* NaLiTiF$_{6}$ (space group P$\bar{3}$1c, no. 163): r2SCAN bulk modulus K 38 GPa